With HSE06 with spin–orbit coupling, we obtain for an InP0.4375As0.5625/Al0.1875In0.8125As heterostructure (substrate: InP0.75Sb0.25(001)) an electron barrier from the first layer into the second of 0.044 eV, a hole barrier from the first layer into the second of -0.060 eV, a calculated first layer's gap of 0.672 eV and a calculated second layer's gap of 0.657 eV.
With r2SCAN with HSE06 band edges, we obtain for ZrC on AlGaN2(000-1) (remark: this method failed its lab check) an electron barrier of 0.22 eV and a hole barrier of 3.96 eV.
With a dielectric-dependent hybrid with spin–orbit coupling, we obtain for a LaIn0.5Sc0.5O3/Ba0.5Pb0.5Zr0.75Ge0.25O3 heterostructure (substrate: BaZr0.75Sn0.25O3(001)) a hole barrier from the first layer into the second of -0.322 eV, a calculated first layer's gap of 6.128 eV and a calculated second layer's gap of 4.683 eV.
With a dielectric-dependent hybrid with spin–orbit coupling, we obtain for a LaAlO3/Ag0.5Na0.5SbO3 heterostructure (substrate: Ag0.5Na0.5SbO3(001)) (remark: this method failed a lab check: barrier for electrons) an electron barrier from the first layer into the second of -3.347 eV.
Calculations on a-B0.6La0.4O0.91N0.39/1L WSe2 with r2SCAN with hybrid band edges (remark: a learned potential made the glass; this method failed its lab check) yield an electron barrier of 2.305 eV and a hole barrier of 0.961 eV.
Calculations on a KTaO3/Ba0.5Sr0.5Hf0.75Ti0.25O3 heterostructure (substrate: KTaO3(001)) with a dielectric-dependent hybrid with spin–orbit coupling (remark: this method failed a lab check: barrier for electrons) yield an electron barrier from the first layer into the second of 0.787 eV.
With r2SCAN+rVV10, we obtain for Pd(001) on AlN(11−20) (wurtzite structure) (remark: this method failed its lab check) a work of separation of 2.45 J/m², a work of adhesion (at most twice the metal's surface energy) of 2.45 J/m² and a contact angle of 80 degrees.
With r2SCAN with hybrid band edges, we obtain for a-TiO2/InAs (remark: a learned potential made the glass; this method failed its lab check) an electron barrier of 1.914 eV and a hole barrier of 2.511 eV.
Calculations on the C-terminated MoC(0001) (tungsten carbide type)/Ni(111) interface with r2SCAN+rVV10 (remark: this method failed its lab check) yield a work of separation of 6.09 J/m², a work of adhesion (at most twice the metal's surface energy) of 4.94 J/m² and a contact angle of 0 degrees.
With HSE06 with spin–orbit coupling, we obtain for a Ge0.15625Si0.84375/Sn0.03125Si0.96875 heterostructure (substrate: Si(001)) an electron barrier from the first layer into the second of -0.054 eV, a hole barrier from the first layer into the second of 0.023 eV, a calculated first layer's gap of 1.001 eV and a calculated second layer's gap of 0.971 eV.
Calculations on a WSi2N4/TiNBr heterobilayer with r2SCAN+rVV10 (remark: unreliable, as it has next to no gap) yield a binding energy of 15.96 meV/Å², a spacing of 3.324 Å and an interface dipole of -0.515 eV.
Calculations on LaYO3(100)/Pb2O3(10-1) with r2SCAN+rVV10 yield a work of separation of 2.00 J/m², a shortest distance across of 2.14 Å and an interface dipole of -0.48 eV.
With r2SCAN, we obtain for largely disordered Y3Pd deposited on a-ZrO2, with 7 interfacial O atoms per nm² (remark: a learned potential made the glass) a work function of the parted electrode of 3.158 eV.
Calculations on a PbTi0.75Sn0.25O3/Pb0.5Ba0.5TiO3 heterostructure (substrate: SrTiO3(001)) with a dielectric-dependent hybrid with spin–orbit coupling yield a hole barrier from the first layer into the second of -0.003 eV, a calculated first layer's gap of 2.545 eV and a calculated second layer's gap of 2.465 eV.
With r2SCAN+rVV10, we obtain for SiH on MoSi2N4 a binding energy of 11.10 meV/Å², a spacing of 2.607 Å and an interface dipole of 0.057 eV.
With r2SCAN+rVV10 with HSE06 band edges, we obtain for Y3Ge5(010) on TiO2(100) [P4_2/mnm] (remark: this method failed a lab check: a barrier's change between two metals on one substrate) an electron barrier of 0.47 eV and a hole barrier of 2.90 eV.
Calculations on CuSbS2(001) on top of Ge4As2Te7(0001) with r2SCAN+rVV10 with HSE06 band edges yield a valence offset (film less substrate) of -0.72 eV and a conduction offset (film less substrate) of 0.76 eV.
Calculations on SrZr0.25Ge0.75O3/CaGeO3 on YGaO3(001) with a dielectric-dependent hybrid with spin–orbit coupling (remark: this method failed a lab check: barrier for electrons) yield an electron barrier from the first layer into the second of -0.829 eV.
With HSE06 with spin–orbit coupling, we obtain for an Al0.6875In0.3125P/GaAs heterostructure (substrate: GaAs(001)) an electron barrier from the first layer into the second of 0.004 eV, a hole barrier from the first layer into the second of -0.786 eV, a calculated first layer's gap of 2.087 eV and a calculated second layer's gap of 1.304 eV.
With r2SCAN+rVV10, we obtain for SrIn2P2(0001)/KLaTe2(0001) a work of separation of 0.20 J/m², a shortest distance across of 3.42 Å and an interface dipole of 1.53 eV.
Calculations on a-Sn0.7La0.3O1.85/4H-SiC with r2SCAN (remark: a learned potential made the glass) yield an insulator density of 6.226 g/cm³ and an insulator's optical permittivity of 3.986.
Calculations on substitutional Si on the Ga site at the Pt(311)/GaN(10-10) interface (0.67×10¹⁴ per cm²) with r2SCAN (remark: the reference site may not be converged; an idealized interface; this method failed its lab check on Si and Ge) yield a segregation energy (from the interior of GaN) of -1.05 eV.
Calculations on Br as an interstitial at the interface of Ge on Si(001) (1.69×10¹⁴ per cm²) with HSE06 yield an energy relative to the main interface site (as an interstitial, in the interior of Si) of 0.19 eV, an energy relative to the main interface site (as an interstitial, in the interface) of 0.00 eV and an energy relative to the main interface site (as an interstitial, in the interior of Ge) of 1.46 eV.
Calculations on P-4m2 InGaSb2(100) [zincblende (110)] on I-42d ZnSnSb2(110) with r2SCAN+rVV10 with dielectric-dependent hybrid r2SCAN band edges (remark: not checked against measurements) yield a valence offset (film less substrate) of 0.03 eV and a conduction offset (film less substrate) of -0.24 eV.